Simulation summary

Formula & Space group & Method & Calculated band gap [eV] \\
\hline
Pt4Mg3In5 & P-43m & r²SCAN & 0.0 \\